DFT results

Mo3Se3Tl in No. 176 by r2SCAN => mass density 7.45 g/cm³, decomposition energy (negative if stable) -62 meV per atom, cohesive energy per atom 4.38 eV atom⁻¹
CaMgS2 in No. 59 by r2SCAN => formation energy -2.03 eV atom⁻¹